Calculated properties

With DFT-PBE, we obtain for rutile IrO2 (+1.5% biaxial strain in the (110) plane) a DOS near E_F (about ±0.2 eV) of 0.516 states/eV per atom, an E_strain of 9.724 meV atom⁻¹ and an average in-plane normal stress (+ tensile, − compressive) of 9.275 GPa.

With vdW-DF-C09, we obtain for BN2Sc (space group P-6m2, No. 187) a DOS near E_F (about ±0.2 eV) of 0.432 states/eV per atom.

With AM05, we obtain for AgPd3 (space group I4/mmm, No. 139) a DOS near E_F (about ±0.2 eV) of 1.292 states/eV per atom and an average v_F of 2.487 10⁵ m/s.

Calculations on VNbO4 (space group Cmmm) (at 10 GPa) with AM05+U yield a DOS near E_F (about ±0.2 eV) of 0.408 states/eV per atom, a near-E_F spin polarization of 86.13 % and a maximum local spin moment of 1.778 μB.

With DFT-PBE, we obtain for CsCl-type YZn (+2% biaxial strain in the (111) plane, other dimensions held) a DOS near E_F (about ±0.2 eV) of 1.133 states/eV per atom, an average v_F of 3.087 10⁵ m/s, an E_strain of 7.957 meV atom⁻¹ and an average in-plane normal stress (+ tensile, − compressive) of 2.708 GPa.

With MS2, we obtain for AgCu5Sn2 (space group Pm, No. 6) a DOS near E_F (about ±0.2 eV) of 0.261 states/eV per atom.

With DFT (r2SCAN), we obtain for rock-salt LaTe (+1.5% biaxial strain in the (110) plane) a DOS near E_F (about ±0.2 eV) of 0.695 states/eV per atom, an average v_F of 6.465 10⁵ m/s, an E_strain of 4.217 meV atom⁻¹ and an average in-plane normal stress (+ tensile, − compressive) of 1.291 GPa.

Calculations on AuSn8Sb (space group C222) (+1.5% biaxial strain in the (010) plane) with vdW-DF-cx yield a DOS near E_F (about ±0.2 eV) of 0.473 states/eV per atom.

With rev-vdW-DF2, we obtain for CGeSiSn (space group Pm, No. 6) a DOS near E_F (about ±0.2 eV) of 0.306 states/eV per atom.

Calculations on GePb (space group P6_3mc, No. 186) (+1.5% biaxial strain in the (11-20) plane) with rVV10 yield a DOS near E_F (about ±0.2 eV) of 0.254 states/eV per atom, an average v_F of 4.907 10⁵ m/s, an E_strain of 3.231 meV atom⁻¹ and an average in-plane normal stress (+ tensile, − compressive) of 0.963 GPa.

With DFT (LDA), we obtain for Sr2TaPbO6 (space group P4/mmm) (at 5 GPa) a DOS near E_F (about ±0.2 eV) of 0.056 states/eV per atom.

With DFT (r2SCAN), we obtain for TiW (space group Cmmm, No. 65) (+1.2% uniaxial strain along [001]) a DOS near E_F (about ±0.2 eV) of 1.335 states/eV per atom and an average v_F of 4.039 10⁵ m/s.

With DFT (LDA), we obtain for a free-standing 2D crystal of FeTe (remark: doubtful) a DOS near E_F (about ±0.2 eV) of 0.778 states/eV per atom and a near-E_F spin polarization of -9.24 %.

Calculations on CoAgGe2 (space group Pmn21) (at 3 GPa) with PW91 yield a DOS near E_F (about ±0.2 eV) of 0.390 states/eV per atom.

Calculations on CoPd2PtSi4 (space group Pm, No. 6) (+2% uniaxial strain along [010]) with DFT-PBE yield a DOS near E_F (about ±0.2 eV) of 0.281 states/eV per atom.

Calculations on GaIn2BSb4 (space group Pm) with DFT-PBEsol yield a DOS near E_F (about ±0.2 eV) of 0.145 states/eV per atom.

With DFT-PBEsol, we obtain for Hf2CSi (space group R-3m) (at 2 GPa) a DOS near E_F (about ±0.2 eV) of 0.323 states/eV per atom.

Calculations on Ge2PbSi (space group P3m1, No. 156) with r²SCAN+rVV10 yield a DOS near E_F (about ±0.2 eV) of 0.156 states/eV per atom.

Calculations on ordered Hf0.8Ti0.2N (space group C2/m, No. 12) (+3% shear strain between [010] and [001]) with DFT-PBEsol yield a DOS near E_F (about ±0.2 eV) of 0.350 states/eV per atom, an E_strain of 6.627 meV atom⁻¹ and a shear stress τ of 6.418 GPa.

With DFT-PBEsol, we obtain for B2Co2FeNi (space group Cm, No. 8) a DOS near E_F (about ±0.2 eV) of 1.059 states/eV per atom, a near-E_F spin polarization of -45.49 % and a maximum local spin moment of 1.864 μB.

Calculations on CSiTi2 (space group R-3m, No. 166) (+1.5% biaxial strain in the (10-10) plane, other dimensions held) with DFT-PBEsol yield a DOS near E_F (about ±0.2 eV) of 0.508 states/eV per atom, an average v_F of 3.840 10⁵ m/s, an E_strain of 7.303 meV atom⁻¹ and an average in-plane normal stress (+ tensile, − compressive) of 5.753 GPa.

With WC, we obtain for TiAs (space group Fm-3m) (-1.5% biaxial strain in the (001) plane) a DOS near E_F (about ±0.2 eV) of 0.717 states/eV per atom, an average v_F of 4.624 10⁵ m/s, an E_strain of 8.774 meV atom⁻¹ and an average in-plane normal stress (+ tensile, − compressive) of -5.587 GPa.

Calculations on Hf5CN4 (space group C2/m) with DFT-PBE yield a DOS near E_F (about ±0.2 eV) of 0.280 states/eV per atom.

With DFT (r2SCAN), we obtain for MoN2Zr (space group P-3m1, No. 164) a DOS near E_F (about ±0.2 eV) of 0.298 states/eV per atom and an average v_F of 3.756 10⁵ m/s.

With DFT (r2SCAN), we obtain for Zr3MoN4 (space group Cmmm) (+1.5% uniaxial strain along [010], other dimensions held) a DOS near E_F (about ±0.2 eV) of 0.277 states/eV per atom.

Calculations on FeCoPtNi (space group Pmmm) (-1.6% biaxial strain in the (010) plane) with DFT-PBEsol yield a DOS near E_F (about ±0.2 eV) of 0.712 states/eV per atom, an average v_F of 3.799 10⁵ m/s, a near-E_F spin polarization of -37.82 %, a maximum local spin moment of 2.835 μB, an E_strain of 5.821 meV atom⁻¹ and an average in-plane normal stress (+ tensile, − compressive) of -4.931 GPa.

Calculations on a free-standing 2D crystal of NbS4W (+2% uniaxial strain in its plane, at right angles to a shortest lattice vector) with DFT (LDA) yield a DOS near E_F (about ±0.2 eV) of 0.453 states/eV per atom.

Calculations on ordered AlAs0.5Sb0.5 (space group P4/mmm, No. 123) with MS2 yield a DOS near E_F (about ±0.2 eV) of 0.509 states/eV per atom and an average v_F of 6.372 10⁵ m/s.

Calculations on HfSnS4 (space group Cmmm) (+1.5% biaxial strain in the (001) plane, other dimensions held) with DFT-PBEsol yield a DOS near E_F (about ±0.2 eV) of 0.071 states/eV per atom, an E_strain of 5.004 meV atom⁻¹ and an average in-plane normal stress (+ tensile, − compressive) of 2.380 GPa.

With DFT (LDA), we obtain for FeSTeZr6 (space group P-6, No. 174) a DOS near E_F (about ±0.2 eV) of 0.881 states/eV per atom.

Calculations on rock-salt NZr (space group Fm-3m, No. 225) with DFT (LDA) yield a DOS near E_F (about ±0.2 eV) of 0.329 states/eV per atom and an average v_F of 10.30 10⁵ m/s.

Calculations on CHfNTi (space group R3m, No. 160) (+1.5% shear strain between [1-100] and [0001]) with WC yield a DOS near E_F (about ±0.2 eV) of 0.299 states/eV per atom, an average v_F of 6.670 10⁵ m/s, an E_strain of 1.544 meV atom⁻¹ and a shear stress τ of 3.047 GPa.